DFT results

With optPBE-vdW, we obtain for NiRuTiZn (space group Pmmm) (keeping the ScRuNiZn lattice) an average Fermi velocity of 3.229 10⁵ m/s and a largest atomic spin magnetic moment of 0.000 Bohr magnetons.

Calculations on AuHfNb2 (space group P4/mmm) with LDA (remark: doubtful) yield an average Fermi velocity of 3.095 10⁵ m/s.

Calculations on GeTi3 (space group Pm-3m) with r2SCAN (remark: doubtful) yield an average Fermi velocity of 2.322 10⁵ m/s.

With HSE06, we obtain for HfTiRu2 (space group Fm-3m) (+2.4% biaxial strain in the (001) plane, other dimensions held) (remark: doubtful) an average Fermi velocity of 4.920 10⁵ m/s.

With vdW-DF-cx, we obtain for Au3Ba (space group R-3m) (remark: doubtful) an average Fermi velocity of 7.204 10⁵ m/s.

With HSEsol, we obtain for Ag2SrY (space group P4/mmm) an average Fermi velocity of 5.464 10⁵ m/s.

Measurements on Ba (Im-3m) find a longitudinal speed of sound of 2080 m/s (295 K) and a transverse speed of sound of 1160 m/s (295 K). Measurements on Ba (bcc) find a Debye temperature of 110 K (low-temperature value). Measurements on Ba (bcc, Im-3m) find a Poisson's ratio of 0.28 (polycrystal, derived from measured elastic moduli). Calculations on hcp elemental barium (space group P6_3/mmc) (initially HCP) with PBEsol (remark: doubtful) yield an average Fermi velocity of 2.540 10⁵ m/s, a Poisson's ratio (Hill) of 0.290, a longitudinal wave velocity of the polycrystalline aggregate of 1.885 km s⁻¹, a speed of sound (shear waves, polycrystal) of 1.025 km s⁻¹ and a Debye temperature Θ_D from the average sound velocity of 88.13 K.

With r2SCAN+SOC, we obtain for La2YCd (space group P4/mmm) an average Fermi velocity of 2.647 10⁵ m/s.